amorphous SiO2 with 4.1 Si-CH3 per nm², recoil ejection of CH3 from the surface, kick along the outward normal to the group CH3 as a whole, which has 1 C-Si bond to the surface and whose C lies 0.82 Å below the highest atom, 1.45 nm² cell at 0 K, one trajectory after a recoil of 4.993 eV
functional: r²SCAN molecular dynamics
remark: a learned potential made the glass
rise of the CH3 (at 6.85 fs): 0.520 Å
rise of the CH3 (at 14.71 fs): 1.00 Å
rise of the CH3 (at 26.71 fs): 1.52 Å
rise of the CH3 (at 43.21 fs): 2.00 Å